Relaxed structures from a DFT study of the reaction Si-H* + Al(iBu)3 → Si-Al(iBu)2* + isobutane (ligand exchange on a hydrogen-ended surface) on Si(100)-(2×1), with one H on each dimer atom

They can include metastable forms, forms that only their symmetry keeps from distorting, and reference structures, such as a clean host or a free molecule. Many lattices were held, and may come from another functional. Learned potentials proposed many of the starting structures, and made any amorphous part.

A slab (1 Al, 12 C, 51 H and 56 Si atoms), relaxed in r2SCAN+rVV10 with the first 32 atoms held:
120
Lattice="10.8715 0 0 0 10.8715 0 0 0 27.5" pbc="T T F"
H 0.806 0.806 6.006
H 6.239 0.804 6
H 1.912 1.912 6.006
H 7.35 1.914 6
H 3.524 3.524 6.006
H 8.957 3.522 6
H 4.63 4.63 6.006
H 10.068 4.632 6
H 0.804 6.239 6
H 6.242 6.242 6.006
H 7.348 7.348 6.006
H 1.914 7.35 6
H 3.522 8.957 6
H 8.959 8.959 6.006
H 4.632 10.068 6
H 10.066 10.066 6.006
Si 0 0 6.928
Si 5.436 0 6.928
Si 2.718 2.718 6.928
Si 8.154 2.718 6.928
Si 0 5.436 6.928
Si 5.436 5.436 6.928
Si 2.718 8.154 6.928
Si 8.154 8.154 6.928
Si 4.077 1.359 8.287
Si 9.513 1.359 8.287
Si 1.359 4.077 8.287
Si 6.795 4.077 8.287
Si 4.077 6.795 8.287
Si 9.513 6.795 8.287
Si 1.359 9.513 8.287
Si 6.795 9.513 8.287
Si 8.132 0.024 9.642
Si 5.461 2.694 9.641
Si 10.849 2.738 9.643
Si 8.177 5.411 9.64
Si 2.696 5.461 9.642
Si 0.023 8.132 9.644
Si 5.41 8.178 9.641
Si 2.741 10.849 9.641
Si 1.36 1.356 10.917
Si 4.08 4.078 10.911
Si 6.791 6.791 10.909
Si 9.513 9.516 10.917
Si 6.798 1.359 11.082
Si 9.511 4.074 11.079
Si 1.361 6.797 11.082
Si 4.074 9.513 11.081
Si 2.722 2.72 12.222
Si 5.438 5.432 12.23
Si 8.147 8.153 12.218
Si 0.004 10.87 12.241
Si 5.431 0.005 12.477
Si 8.153 2.719 12.488
Si 0 5.433 12.472
Si 2.717 8.157 12.487
Si 9.603 1.299 13.733
Si 4.002 1.441 13.717
Si 1.438 4.002 13.709
Si 6.716 4.151 13.729
Si 4.155 6.717 13.717
Si 9.43 6.865 13.699
Si 6.853 9.428 13.711
Si 1.286 9.59 13.74
Si 2.225 0.514 14.947
Si 0.528 2.221 14.949
Si 4.919 3.232 14.942
Si 3.219 4.933 14.932
Si 7.654 5.941 14.933
Si 5.946 7.633 14.94
Si 10.362 8.633 14.936
Si 8.67 10.344 14.883
H 2.627 0.147 16.331
H 0.167 2.629 16.335
H 5.275 2.868 16.342
H 2.837 5.309 16.326
H 8.053 5.58 16.323
H 5.568 7.991 16.337
H 10.692 8.232 16.333
H 8.204 10.703 16.278
H 8.606 2.985 16.981
H 0.106 10.562 16.989
H 5.905 0.513 17.075
H 5.108 9.873 17.529
H 7.096 2.39 17.641
C 8.178 2.425 17.825
H 1.72 8.853 17.784
C 5.344 0.015 17.874
C 10.722 0.057 17.996
H 4.398 0.551 17.997
Al 8.806 0.564 18.041
H 0.496 0.939 18.129
H 10.042 4.423 18.342
H 7.531 5.072 18.49
H 7.437 9.262 18.455
C 1.649 9.31 18.777
H 2.391 10.115 18.822
H 10.407 9.031 18.977
C 0.249 9.867 19.033
C 7.531 10.234 18.967
H 10.6 2.925 19.095
C 8.435 3.212 19.132
C 9.869 3.735 19.179
C 6.13 10.829 19.181
H 6.411 3.985 19.32
C 7.441 4.356 19.315
H 6.241 0.991 19.546
H 1.928 8.555 19.52
H 5.181 9.022 19.906
H 7.972 9.985 19.945
H 8.302 2.537 19.997
H 10.069 4.276 20.108
C 5.332 10.058 20.231
H 7.614 4.897 20.251
C 0.176 10.457 20.44
H 4.346 10.504 20.4
H 0.902 0.401 20.543
H 10.057 10.87 20.661
H 0.402 9.708 21.205
H 5.861 10.033 21.189

A slab (1 Al, 12 C, 51 H and 56 Si atoms), relaxed in r2SCAN+rVV10 with the first 32 atoms held:
120
Lattice="10.8715 0 0 0 10.8715 0 0 0 27.5" pbc="T T F"
H 0.806 0.806 6.006
H 6.239 0.804 6
H 1.912 1.912 6.006
H 7.35 1.914 6
H 3.524 3.524 6.006
H 8.957 3.522 6
H 4.63 4.63 6.006
H 10.068 4.632 6
H 0.804 6.239 6
H 6.242 6.242 6.006
H 7.348 7.348 6.006
H 1.914 7.35 6
H 3.522 8.957 6
H 8.959 8.959 6.006
H 4.632 10.068 6
H 10.066 10.066 6.006
Si 0 0 6.928
Si 5.436 0 6.928
Si 2.718 2.718 6.928
Si 8.154 2.718 6.928
Si 0 5.436 6.928
Si 5.436 5.436 6.928
Si 2.718 8.154 6.928
Si 8.154 8.154 6.928
Si 4.077 1.359 8.287
Si 9.513 1.359 8.287
Si 1.359 4.077 8.287
Si 6.795 4.077 8.287
Si 4.077 6.795 8.287
Si 9.513 6.795 8.287
Si 1.359 9.513 8.287
Si 6.795 9.513 8.287
Si 8.13 0.024 9.643
Si 5.459 2.693 9.642
Si 10.848 2.741 9.641
Si 8.175 5.416 9.646
Si 2.695 5.46 9.641
Si 0.02 8.131 9.642
Si 5.415 8.176 9.643
Si 2.75 10.846 9.639
Si 1.367 1.358 10.902
Si 4.078 4.077 10.911
Si 6.797 6.801 10.923
Si 9.508 9.511 10.916
Si 6.795 1.359 11.084
Si 9.507 4.072 11.081
Si 1.357 6.796 11.078
Si 4.086 9.514 11.084
Si 2.713 2.722 12.22
Si 5.441 5.428 12.228
Si 8.142 8.173 12.247
Si 0.017 10.863 12.209
Si 5.443 0.003 12.494
Si 8.154 2.71 12.489
Si 10.861 5.439 12.473
Si 2.721 8.155 12.473
Si 9.588 1.239 13.692
Si 3.996 1.443 13.71
Si 1.424 4.007 13.709
Si 6.716 4.147 13.735
Si 4.151 6.715 13.704
Si 9.43 6.874 13.712
Si 1.285 9.584 13.713
Si 6.879 9.458 13.767
Si 2.213 0.508 14.923
Si 0.5 2.199 14.901
Si 4.903 3.236 14.936
Si 3.209 4.939 14.926
Si 7.642 5.95 14.935
Si 5.929 7.642 14.934
Si 10.36 8.661 14.921
Si 8.667 10.372 15.021
H 2.595 0.145 16.318
H 0.101 2.567 16.302
H 5.231 2.868 16.342
H 2.833 5.316 16.322
H 8.026 5.592 16.334
H 5.523 7.974 16.33
H 10.762 8.243 16.3
H 7.88 2.85 16.779
H 5.362 10.785 17.126
Al 8.995 0.645 17.171
H 0.427 10.522 17.273
H 6.782 1.755 17.555
C 7.81 2.14 17.623
H 7.423 9.471 17.829
H 4.275 9.627 17.898
C 10.662 0.079 18.06
H 9.349 4.393 18.121
C 4.88 10.523 18.075
H 4.196 0.465 18.34
H 6.761 4.605 18.349
H 0.328 0.979 18.401
H 6.407 8.249 18.571
H 10.167 3.004 18.846
H 1.599 8.969 18.752
C 6.907 9.205 18.766
C 7.989 2.917 18.935
H 10.003 9.08 18.915
C 9.311 3.677 18.951
H 5.867 3.333 19.189
C 6.818 3.874 19.164
C 10.591 9.955 19.229
C 5.899 10.271 19.18
H 6.445 0.337 19.363
H 7.661 9.037 19.54
C 1.116 9.459 19.603
H 8.002 2.203 19.772
H 9.438 4.239 19.881
H 1.751 10.3 19.905
H 6.924 4.423 20.105
H 8.893 0.057 20.198
H 4.639 8.946 20.344
H 1.084 8.746 20.433
C 9.906 10.586 20.437
C 5.203 9.876 20.479
H 10.472 0.588 20.78
H 4.499 10.648 20.801
H 5.925 9.716 21.285
H 9.833 9.884 21.273

A slab (1 Al, 12 C, 51 H and 56 Si atoms), relaxed in r2SCAN+rVV10 with the first 32 atoms held:
120
Lattice="10.8715 0 0 0 10.8715 0 0 0 27.5" pbc="T T F"
H 0.806 0.806 6.005
H 6.239 0.804 6
H 1.912 1.912 6.005
H 7.35 1.914 6
H 3.524 3.524 6.005
H 8.957 3.522 6
H 4.63 4.63 6.005
H 10.068 4.632 6
H 0.804 6.239 6
H 6.242 6.242 6.005
H 7.348 7.348 6.005
H 1.914 7.35 6
H 3.522 8.957 6
H 8.959 8.959 6.005
H 4.632 10.068 6
H 10.066 10.066 6.005
Si 0 0 6.928
Si 5.436 0 6.928
Si 2.718 2.718 6.928
Si 8.154 2.718 6.928
Si 0 5.436 6.928
Si 5.436 5.436 6.928
Si 2.718 8.154 6.928
Si 8.154 8.154 6.928
Si 4.077 1.359 8.287
Si 9.513 1.359 8.287
Si 1.359 4.077 8.287
Si 6.795 4.077 8.287
Si 4.077 6.795 8.287
Si 9.513 6.795 8.287
Si 1.359 9.513 8.287
Si 6.795 9.513 8.287
Si 8.13 0.024 9.641
Si 5.459 2.694 9.641
Si 10.849 2.741 9.642
Si 8.178 5.412 9.641
Si 2.695 5.458 9.642
Si 0.023 8.13 9.642
Si 5.413 8.177 9.641
Si 2.741 10.848 9.641
Si 1.361 1.361 10.914
Si 4.076 4.074 10.914
Si 6.792 6.79 10.912
Si 9.511 9.512 10.914
Si 6.796 1.36 11.081
Si 9.513 4.075 11.082
Si 1.358 6.792 11.081
Si 4.077 9.512 11.079
Si 0.002 0 12.225
Si 2.719 2.717 12.232
Si 5.436 5.429 12.227
Si 8.152 8.149 12.225
Si 5.433 0.004 12.479
Si 8.151 2.722 12.484
Si 0.001 5.431 12.484
Si 2.721 8.148 12.477
Si 9.6 1.296 13.717
Si 4.003 1.436 13.726
Si 1.438 3.998 13.727
Si 6.715 4.153 13.727
Si 4.152 6.711 13.714
Si 9.43 6.863 13.717
Si 6.855 9.427 13.712
Si 1.289 9.588 13.71
Si 2.216 0.497 14.937
Si 0.521 2.202 14.948
Si 3.226 4.928 14.946
Si 7.638 5.946 14.941
Si 5.933 7.64 14.938
Si 10.382 8.644 14.926
Si 8.68 10.342 14.873
Si 4.93 3.223 14.95
H 2.586 0.119 16.331
H 0.157 2.56 16.348
H 5.309 2.843 16.341
H 2.847 5.313 16.337
H 8 5.578 16.336
H 5.54 8.009 16.327
H 10.755 8.279 16.32
H 8.282 10.706 16.278
H 8.607 2.707 16.753
H 5.615 0.105 17.093
H 10.12 4.613 17.416
C 8.258 2.548 17.788
H 6.325 9.563 17.838
H 7.326 3.129 17.863
H 9.066 8.521 18.008
C 6.154 10.638 17.996
Al 7.943 0.612 18.09
H 10.341 10.736 18.102
H 3.439 10.06 18.258
H 4.17 1.67 18.421
C 9.723 4.545 18.434
H 8.872 5.233 18.505
H 0.663 8.633 18.476
H 10.191 2.487 18.742
C 9.291 3.12 18.774
C 9.508 10.489 18.785
C 9.431 8.964 18.951
H 10.498 4.9 19.123
H 4.36 8.83 19.132
C 10.806 8.366 19.248
C 4.033 9.873 19.161
C 5.226 10.826 19.21
C 4.744 1.399 19.315
H 10.767 7.274 19.317
H 5.578 2.104 19.395
H 9.823 0.055 19.747
H 7.437 8.931 19.842
H 3.374 10 20.027
C 8.448 8.572 20.052
H 5.79 10.596 20.129
H 4.096 1.544 20.184
C 8.744 3.077 20.2
H 8.401 7.485 20.177
H 0.313 8.752 20.201
H 7.845 3.7 20.279
H 8.467 2.059 20.503
H 9.474 3.447 20.925
H 8.763 9.003 21.01

A slab (1 Al, 12 C, 51 H and 56 Si atoms), relaxed in r2SCAN+rVV10 with the first 32 atoms held:
120
Lattice="10.8715 0 0 0 10.8715 0 0 0 27.5" pbc="T T F"
H 0.806 0.806 6.005
H 6.239 0.804 6
H 1.912 1.912 6.005
H 7.35 1.914 6
H 3.524 3.524 6.005
H 8.957 3.522 6
H 4.63 4.63 6.005
H 10.068 4.632 6
H 0.804 6.239 6
H 6.242 6.242 6.005
H 7.348 7.348 6.005
H 1.914 7.35 6
H 3.522 8.957 6
H 8.959 8.959 6.005
H 4.632 10.068 6
H 10.066 10.066 6.005
Si 0 0 6.928
Si 5.436 0 6.928
Si 2.718 2.718 6.928
Si 8.154 2.718 6.928
Si 0 5.436 6.928
Si 5.436 5.436 6.928
Si 2.718 8.154 6.928
Si 8.154 8.154 6.928
Si 4.077 1.359 8.287
Si 9.513 1.359 8.287
Si 1.359 4.077 8.287
Si 6.795 4.077 8.287
Si 4.077 6.795 8.287
Si 9.513 6.795 8.287
Si 1.359 9.513 8.287
Si 6.795 9.513 8.287
Si 8.13 0.024 9.64
Si 5.46 2.695 9.642
Si 10.849 2.742 9.643
Si 8.177 5.412 9.642
Si 2.695 5.456 9.641
Si 0.024 8.129 9.642
Si 5.413 8.178 9.641
Si 2.74 10.849 9.642
Si 1.361 1.361 10.917
Si 4.078 4.076 10.915
Si 6.793 6.794 10.912
Si 9.51 9.513 10.91
Si 6.8 1.363 11.081
Si 9.513 4.077 11.083
Si 1.357 6.788 11.08
Si 4.076 9.514 11.079
Si 10.866 0.001 12.224
Si 2.725 2.715 12.234
Si 5.434 5.438 12.227
Si 8.157 8.149 12.224
Si 5.437 0.008 12.475
Si 8.153 2.725 12.489
Si 0 5.43 12.488
Si 2.718 8.147 12.471
Si 9.601 1.296 13.727
Si 4.013 1.436 13.73
Si 1.441 3.994 13.726
Si 6.715 4.162 13.724
Si 4.15 6.72 13.718
Si 9.431 6.867 13.725
Si 6.86 9.433 13.703
Si 1.281 9.581 13.698
Si 2.229 0.473 14.923
Si 0.545 2.184 14.941
Si 4.929 3.239 14.945
Si 3.223 4.935 14.943
Si 7.629 5.958 14.94
Si 5.932 7.658 14.936
Si 10.378 8.651 14.935
Si 8.671 10.349 14.887
H 2.587 0.061 16.309
H 0.217 2.527 16.349
H 5.313 2.897 16.343
H 2.844 5.312 16.336
H 7.976 5.596 16.34
H 5.559 8.046 16.328
H 10.753 8.286 16.33
H 8.247 10.7 16.293
H 8.754 2.85 16.566
H 5.621 0.674 16.975
H 10.382 4.693 17.012
C 8.462 2.769 17.627
H 7.584 3.427 17.72
H 3.463 1.714 17.805
C 6.005 0.513 17.995
Al 7.949 0.894 18.027
H 8.892 8.702 17.976
C 10.091 4.692 18.069
H 10.27 10.832 18.124
H 9.305 5.445 18.194
H 5.746 10.346 18.244
H 10.444 2.623 18.467
C 9.592 3.319 18.515
H 0.441 8.65 18.61
H 5.6 2.495 18.75
H 0.086 5.015 18.657
C 3.762 1.421 18.816
C 9.396 10.643 18.773
C 9.212 9.13 18.942
H 3.383 0.408 18.993
C 5.281 1.463 18.969
C 10.522 8.454 19.342
H 10.409 7.37 19.44
H 3.267 2.096 19.523
H 9.697 0.193 19.747
H 7.163 9.242 19.685
C 9.141 3.392 19.973
C 8.128 8.813 19.969
H 8.264 4.043 20.068
H 7.998 7.733 20.09
H 10.864 8.847 20.307
C 5.678 1.155 20.411
H 8.867 2.406 20.366
H 6.764 1.217 20.561
H 9.928 3.794 20.618
H 5.374 0.138 20.683
H 8.4 9.227 20.947
H 5.212 1.848 21.117

A slab (1 Al, 12 C, 51 H and 56 Si atoms), relaxed in r2SCAN+rVV10 with the first 32 atoms held:
120
Lattice="10.8715 0 0 0 10.8715 0 0 0 27.5" pbc="T T F"
H 0.806 0.806 6.005
H 6.239 0.804 6
H 1.912 1.912 6.005
H 7.35 1.914 6
H 3.524 3.524 6.005
H 8.957 3.522 6
H 4.63 4.63 6.005
H 10.068 4.632 6
H 0.804 6.239 6
H 6.242 6.242 6.005
H 7.348 7.348 6.005
H 1.914 7.35 6
H 3.522 8.957 6
H 8.959 8.959 6.005
H 4.632 10.068 6
H 10.066 10.066 6.005
Si 0 0 6.928
Si 5.436 0 6.928
Si 2.718 2.718 6.928
Si 8.154 2.718 6.928
Si 0 5.436 6.928
Si 5.436 5.436 6.928
Si 2.718 8.154 6.928
Si 8.154 8.154 6.928
Si 4.077 1.359 8.287
Si 9.513 1.359 8.287
Si 1.359 4.077 8.287
Si 6.795 4.077 8.287
Si 4.077 6.795 8.287
Si 9.513 6.795 8.287
Si 1.359 9.513 8.287
Si 6.795 9.513 8.287
Si 8.129 0.023 9.641
Si 5.46 2.693 9.641
Si 10.851 2.74 9.642
Si 8.178 5.412 9.642
Si 2.694 5.458 9.641
Si 0.022 8.131 9.642
Si 5.412 8.18 9.64
Si 2.741 10.848 9.643
Si 1.361 1.36 10.917
Si 4.076 4.073 10.911
Si 6.794 6.798 10.909
Si 9.509 9.512 10.915
Si 6.795 1.357 11.083
Si 9.515 4.074 11.081
Si 1.357 6.793 11.08
Si 4.078 9.514 11.082
Si 10.867 0.001 12.226
Si 2.726 2.714 12.234
Si 5.434 5.438 12.215
Si 8.152 8.151 12.231
Si 5.435 0.002 12.487
Si 8.154 2.718 12.482
Si 0.001 5.431 12.483
Si 2.718 8.152 12.476
Si 9.595 1.289 13.728
Si 4.004 1.434 13.737
Si 1.442 3.998 13.721
Si 6.718 4.163 13.703
Si 4.153 6.715 13.71
Si 9.43 6.863 13.722
Si 6.861 9.428 13.726
Si 1.283 9.591 13.707
Si 2.212 0.493 14.943
Si 0.519 2.211 14.947
Si 4.943 3.236 14.934
Si 3.23 4.93 14.939
Si 7.639 5.938 14.945
Si 5.932 7.638 14.942
Si 10.382 8.642 14.932
Si 8.676 10.343 14.912
H 2.583 0.071 16.32
H 0.139 2.613 16.333
H 5.364 2.896 16.323
H 2.856 5.311 16.333
H 8.01 5.538 16.333
H 5.518 8.021 16.321
H 10.772 8.249 16.315
H 8.299 10.75 16.317
H 5.519 0.509 16.848
H 8.398 8.144 17.339
H 0.168 0.506 17.526
H 3.609 2.046 17.61
C 5.605 0.084 17.861
H 4.926 10.087 17.864
H 10.362 9.804 17.97
H 8.787 1.656 18.165
H 6.924 7.873 18.227
Al 7.459 10.36 18.238
C 7.88 8.421 18.273
H 9.536 6.182 18.407
C 0.006 10.685 18.362
H 2.976 0.767 18.649
C 3.685 1.601 18.607
H 0.99 10.365 18.72
C 8.672 0.887 18.95
C 5.103 1.109 18.895
H 5.773 1.982 18.87
H 0.13 2.433 19.194
H 3.361 2.351 19.337
H 8.035 5.818 19.267
C 8.971 6.386 19.322
C 10.066 0.498 19.457
C 8.682 7.879 19.467
H 9.648 8.399 19.511
H 8.128 1.41 19.753
C 10.833 1.705 19.996
H 9.549 6 20.169
C 5.154 0.518 20.304
H 9.946 10.652 20.284
H 0.939 1.419 20.398
H 4.52 10.498 20.364
H 6.17 0.221 20.592
H 10.273 2.209 20.789
H 6.96 7.673 20.77
C 7.945 8.154 20.775
H 7.788 9.229 20.931
H 4.802 1.232 21.055
H 8.499 7.776 21.639

A slab (1 Al, 12 C, 51 H and 56 Si atoms), relaxed in r2SCAN+rVV10 with the first 32 atoms held:
120
Lattice="10.8715 0 0 0 10.8715 0 0 0 27.5" pbc="T T F"
H 0.806 0.806 6.006
H 6.239 0.804 6
H 1.912 1.912 6.006
H 7.35 1.914 6
H 3.524 3.524 6.006
H 8.957 3.522 6
H 4.63 4.63 6.006
H 10.068 4.632 6
H 0.804 6.239 6
H 6.242 6.242 6.006
H 7.348 7.348 6.006
H 1.914 7.35 6
H 3.522 8.957 6
H 8.959 8.959 6.006
H 4.632 10.068 6
H 10.066 10.066 6.006
Si 0 0 6.928
Si 5.436 0 6.928
Si 2.718 2.718 6.928
Si 8.154 2.718 6.928
Si 0 5.436 6.928
Si 5.436 5.436 6.928
Si 2.718 8.154 6.928
Si 8.154 8.154 6.928
Si 4.077 1.359 8.287
Si 9.513 1.359 8.287
Si 1.359 4.077 8.287
Si 6.795 4.077 8.287
Si 4.077 6.795 8.287
Si 9.513 6.795 8.287
Si 1.359 9.513 8.287
Si 6.795 9.513 8.287
Si 8.131 0.022 9.642
Si 5.461 2.692 9.642
Si 10.848 2.741 9.641
Si 8.177 5.414 9.644
Si 2.694 5.459 9.64
Si 0.021 8.131 9.643
Si 5.414 8.179 9.641
Si 2.743 10.848 9.643
Si 1.358 1.36 10.913
Si 4.076 4.075 10.909
Si 6.796 6.8 10.916
Si 9.508 9.512 10.918
Si 6.798 1.355 11.084
Si 9.512 4.074 11.081
Si 1.358 6.794 11.08
Si 4.082 9.514 11.082
Si 10.87 -0.001 12.227
Si 2.719 2.718 12.225
Si 5.436 5.434 12.217
Si 8.151 8.157 12.242
Si 5.441 -0.001 12.49
Si 8.154 2.715 12.484
Si 10.87 5.433 12.48
Si 2.72 8.153 12.474
Si 9.6 1.288 13.728
Si 4.001 1.437 13.718
Si 1.436 3.999 13.717
Si 6.715 4.155 13.709
Si 4.153 6.714 13.707
Si 9.433 6.864 13.724
Si 1.286 9.59 13.709
Si 6.864 9.43 13.751
Si 2.219 0.499 14.933
Si 0.52 2.211 14.948
Si 4.923 3.235 14.926
Si 3.222 4.934 14.931
Si 7.646 5.928 14.944
Si 5.932 7.624 14.949
Si 10.391 8.639 14.938
Si 8.692 10.347 14.929
H 2.607 0.09 16.31
H 0.135 2.601 16.336
H 5.3 2.881 16.32
H 2.851 5.312 16.326
H 8.031 5.521 16.324
H 5.513 7.986 16.333
H 10.786 8.262 16.323
H 8.329 10.766 16.341
H 0.182 0.174 17.191
H 4.761 0.519 17.187
H 7.81 8.132 17.202
H 6.105 10.235 17.185
H 6.925 1.722 17.418
C 5.576 0.107 17.792
H 2.031 1.703 18.072
H 9.204 7.621 18.121
H 6.326 6.326 18.169
C 8.329 8.289 18.161
C 10.827 10.671 18.203
C 6.507 1.204 18.296
H 0.582 9.771 18.311
Al 8.912 10.176 18.312
H 4.877 2.645 18.539
H 5.12 10.446 18.636
H 7.727 5.701 19.047
H 2.523 0.386 19.141
C 7.675 0.628 19.111
C 1.863 1.257 19.058
H 10.657 1.746 19.111
C 5.715 2.228 19.109
C 6.892 6.41 19.102
C 0.403 0.844 19.238
C 7.415 7.83 19.309
H 6.353 3.056 19.431
H 6.546 8.503 19.351
H 8.278 1.462 19.497
H 2.173 1.987 19.814
H 6.238 6.096 19.923
H 7.248 0.147 20.01
H 5.301 1.754 20.006
H 9.044 7.293 20.63
C 8.151 7.929 20.642
C 0.177 0.319 20.654
H 9.991 0.097 20.841
H 0.744 10.266 20.812
H 8.48 8.954 20.853
H 0.497 1.042 21.411
H 7.523 7.609 21.478

A slab (1 Al, 8 C, 41 H and 56 Si atoms), relaxed in r2SCAN+rVV10 with the first 32 atoms held:
106
Lattice="10.8715 0 0 0 10.8715 0 0 0 27.5" pbc="T T F"
H 0.806 0.806 6.005
H 6.239 0.804 6
H 1.912 1.912 6.005
H 7.35 1.914 6
H 3.524 3.524 6.005
H 8.957 3.522 6
H 4.63 4.63 6.005
H 10.068 4.632 6
H 0.804 6.239 6
H 6.242 6.242 6.005
H 7.348 7.348 6.005
H 1.914 7.35 6
H 3.522 8.957 6
H 8.959 8.959 6.005
H 4.632 10.068 6
H 10.066 10.066 6.005
Si 0 0 6.928
Si 5.436 0 6.928
Si 2.718 2.718 6.928
Si 8.154 2.718 6.928
Si 0 5.436 6.928
Si 5.436 5.436 6.928
Si 2.718 8.154 6.928
Si 8.154 8.154 6.928
Si 4.077 1.359 8.287
Si 9.513 1.359 8.287
Si 1.359 4.077 8.287
Si 6.795 4.077 8.287
Si 4.077 6.795 8.287
Si 9.513 6.795 8.287
Si 1.359 9.513 8.287
Si 6.795 9.513 8.287
Si 8.131 0.023 9.642
Si 5.462 2.692 9.639
Si 10.848 2.743 9.642
Si 8.178 5.412 9.642
Si 2.693 5.46 9.642
Si 0.02 8.133 9.641
Si 5.412 8.176 9.643
Si 2.744 10.847 9.641
Si 1.36 1.357 10.909
Si 4.081 4.076 10.905
Si 6.796 6.794 10.914
Si 9.511 9.513 10.917
Si 6.797 1.359 11.082
Si 9.512 4.078 11.084
Si 1.354 6.797 11.079
Si 4.077 9.511 11.084
Si 10.87 0.005 12.226
Si 2.721 2.719 12.214
Si 5.438 5.431 12.223
Si 8.149 8.156 12.232
Si 8.159 2.714 12.486
Si 10.867 5.444 12.484
Si 2.709 8.155 12.481
Si 5.443 10.866 12.482
Si 9.585 1.268 13.723
Si 3.999 1.432 13.704
Si 1.442 4.003 13.704
Si 6.721 4.152 13.721
Si 4.15 6.713 13.705
Si 9.427 6.88 13.732
Si 6.887 9.444 13.731
Si 1.269 9.592 13.722
Si 2.211 0.51 14.926
Si 0.514 2.216 14.916
Si 4.926 3.219 14.923
Si 3.227 4.926 14.931
Si 7.634 5.947 14.944
Si 5.928 7.649 14.923
Si 10.338 8.686 14.947
Si 8.631 10.406 15.014
H 2.59 0.141 16.324
H 0.178 2.619 16.311
H 5.3 2.822 16.315
H 2.85 5.301 16.327
H 8.003 5.573 16.345
H 5.511 8.01 16.31
H 10.75 8.28 16.325
H 8.561 2.748 17.114
Al 7.95 0.27 17.269
H 7.786 8.149 17.384
C 8.65 1.987 17.906
H 5.903 9.731 17.913
H 9.737 1.825 17.995
H 6.548 3.752 18.315
C 6.906 9.87 18.34
C 7.639 8.519 18.412
H 9.647 9.39 18.449
H 5.859 7.307 18.706
H 6.014 2.126 18.762
H 8.933 4.533 18.94
C 9.021 8.7 19.035
C 6.645 2.967 19.074
H 9.569 7.755 19.096
C 8.105 2.554 19.223
H 7.36 6.503 19.192
C 6.837 7.465 19.168
H 6.751 10.253 19.36
C 8.944 3.74 19.697
H 9.987 3.449 19.856
H 8.16 1.771 19.995
H 6.24 3.357 20.012
H 8.936 9.112 20.047
H 6.67 7.784 20.203
H 8.56 4.16 20.632

A slab (1 Al, 8 C, 41 H and 56 Si atoms), relaxed in r2SCAN+rVV10 with the first 32 atoms held:
106
Lattice="10.8715 0 0 0 10.8715 0 0 0 27.5" pbc="T T F"
H 0.806 0.806 6.005
H 6.239 0.804 6
H 1.912 1.912 6.005
H 7.35 1.914 6
H 3.524 3.524 6.005
H 8.957 3.522 6
H 4.63 4.63 6.005
H 10.068 4.632 6
H 0.804 6.239 6
H 6.242 6.242 6.005
H 7.348 7.348 6.005
H 1.914 7.35 6
H 3.522 8.957 6
H 8.959 8.959 6.005
H 4.632 10.068 6
H 10.066 10.066 6.005
Si 0 0 6.928
Si 5.436 0 6.928
Si 2.718 2.718 6.928
Si 8.154 2.718 6.928
Si 0 5.436 6.928
Si 5.436 5.436 6.928
Si 2.718 8.154 6.928
Si 8.154 8.154 6.928
Si 4.077 1.359 8.287
Si 9.513 1.359 8.287
Si 1.359 4.077 8.287
Si 6.795 4.077 8.287
Si 4.077 6.795 8.287
Si 9.513 6.795 8.287
Si 1.359 9.513 8.287
Si 6.795 9.513 8.287
Si 8.13 0.023 9.642
Si 5.461 2.693 9.64
Si 10.848 2.742 9.643
Si 8.178 5.411 9.641
Si 2.694 5.46 9.642
Si 0.021 8.132 9.641
Si 5.413 8.175 9.644
Si 2.745 10.847 9.64
Si 1.361 1.357 10.908
Si 4.081 4.076 10.909
Si 6.796 6.791 10.914
Si 9.511 9.512 10.915
Si 6.796 1.36 11.083
Si 9.509 4.076 11.085
Si 1.356 6.796 11.08
Si 4.077 9.512 11.084
Si 0.001 0.003 12.222
Si 2.719 2.718 12.217
Si 5.439 5.43 12.229
Si 8.15 8.154 12.228
Si 8.156 2.714 12.489
Si 10.865 5.442 12.482
Si 2.711 8.156 12.481
Si 5.443 10.867 12.484
Si 9.587 1.266 13.717
Si 3.998 1.433 13.709
Si 1.435 4.002 13.706
Si 6.718 4.15 13.732
Si 4.153 6.718 13.709
Si 9.428 6.879 13.726
Si 6.888 9.442 13.727
Si 1.269 9.59 13.721
Si 2.209 0.507 14.927
Si 0.511 2.211 14.918
Si 4.911 3.227 14.931
Si 3.217 4.935 14.928
Si 7.64 5.947 14.945
Si 5.936 7.65 14.93
Si 10.341 8.679 14.946
Si 8.641 10.398 15.002
H 2.588 0.137 16.325
H 0.172 2.598 16.319
H 5.253 2.844 16.336
H 2.839 5.308 16.324
H 8.018 5.578 16.343
H 5.532 8.01 16.322
H 10.746 8.278 16.327
H 7.541 2.807 16.925
Al 7.863 0.332 17.19
H 9.167 2.52 17.464
C 8.126 2.218 17.65
H 7.762 8.142 17.592
H 5.89 9.757 17.926
C 6.885 9.961 18.349
H 9.63 9.537 18.495
H 6.936 4.555 18.586
C 7.633 8.637 18.568
H 8.643 4.561 19.042
H 5.876 7.445 19.035
C 7.734 2.595 19.086
C 9.023 8.889 19.146
H 6.733 2.192 19.302
C 7.669 4.109 19.264
H 9.584 7.958 19.276
H 6.698 10.433 19.325
C 6.848 7.692 19.473
H 7.389 6.759 19.648
H 9.725 2.359 19.9
H 8.749 0.888 19.992
C 8.713 1.979 20.081
H 8.952 9.378 20.124
H 7.395 4.382 20.288
H 6.665 8.166 20.444
H 8.445 2.219 21.114
